DFT results

Formula, Symmetry, Functional, Remark, ⟨ε∞⟩, Static refractive index n(0) averaged over directions
B₂InN₆Sc₂Y, "Cm, #8", DFT (r2SCAN), doubtful, 7.143, 2.673
HgMg3TeSe3, Amm2, DFT-LDA, doubtful, 6.741, 2.596